{"compound": "InZn4Na3F12", "space_group": "R3", "method": "r2SCAN+rVV10", "calculated density [g/cm3]": 4.62, "cohesive energy of the solid [eV atom⁻¹]": 3.83}
{"compound": "RuCu2Br5", "space_group": "Cm", "method": "revTPSS", "calculated density [g/cm3]": 5.35, "N(EF) [per eV per atom]": 0.68}